Simulation summary

* MAX-phase V2GeC: r2SCAN upper limit of the phonon spectrum 665 cm-1, first moment of the normalized phonon density of states 331 cm-1, Debye temperature from the mean phonon frequency 635 K, largest gap in the phonon spectrum 225 cm-1, zero-point energy 61.6 meV per atom, c_v at 298 K 0.424 kJ/(kg K)
* TiGeO4 (Cmmm): r2SCAN upper limit of the phonon spectrum 844 cm-1, first moment of the normalized phonon density of states 417 cm-1, Debye temperature from the mean phonon frequency 801 K, largest gap in the phonon spectrum 0 cm-1, zero-point energy 77.6 meV per atom, c_v at 298 K 0.577 kJ/(kg K)
* HoCrTeO6 (P-31c): r2SCAN+U upper limit of the phonon spectrum 747 cm-1, first moment of the normalized phonon density of states 396 cm-1, Debye temperature from the mean phonon frequency 760 K, largest gap in the phonon spectrum 65 cm-1, zero-point energy 73.7 meV per atom, c_v at 298 K 0.370 kJ/(kg K)
* MgRu2O6 (P42/mnm): r2SCAN (remark: may be too low, without LO-TO splitting) upper limit of the phonon spectrum 768 cm-1
* Na4UMo4O16 (I41/a): r2SCAN+U upper limit of the phonon spectrum 959 cm-1, ω_LO,max at Γ 954 cm-1, first moment of the normalized phonon density of states 354 cm-1, Debye temperature from the mean phonon frequency 679 K, largest gap in the phonon spectrum 257 cm-1, zero-point energy 65.8 meV per atom
* FeTiTaO6 (P42nm): r2SCAN+U upper limit of the phonon spectrum 841 cm-1, first moment of the normalized phonon density of states 372 cm-1, Debye temperature from the mean phonon frequency 713 K, largest gap in the phonon spectrum 34 cm-1, zero-point energy 69.1 meV per atom, c_v at 298 K 0.444 kJ/(kg K)
* WMo2Te4S2 (P3m1): r2SCAN+rVV10 (remark: has imaginary modes; may be too low, without LO-TO splitting) upper limit of the phonon spectrum 406 cm-1
* AgCuHgGeS4 (I-4): r2SCAN (remark: may be too low, without LO-TO splitting) upper limit of the phonon spectrum 381 cm-1
* HfGe (hafnium germanide) (Fm-3m): r2SCAN upper limit of the phonon spectrum 228 cm-1, first moment of the normalized phonon density of states 158 cm-1, Debye temperature from the mean phonon frequency 303 K, largest gap in the phonon spectrum 43 cm-1, zero-point energy 29.3 meV per atom, c_v at 298 K 0.188 kJ/(kg K)
* α-FeP4 (P2_1/c): r2SCAN upper limit of the phonon spectrum 529 cm-1, first moment of the normalized phonon density of states 340 cm-1, Debye temperature from the mean phonon frequency 652 K, largest gap in the phonon spectrum 8 cm-1, zero-point energy 63.2 meV per atom, c_v at 298 K 0.551 kJ/(kg K)
* Sr2CoRhO6 (strontium cobalt rhodium oxide) (C2/m): r2SCAN+U (remark: may be too low, without LO-TO splitting) upper limit of the phonon spectrum 711 cm-1
* SrYAgSe3 (Cmcm): r2SCAN+rVV10 upper limit of the phonon spectrum 221 cm-1, ω_LO,max at Γ 221 cm-1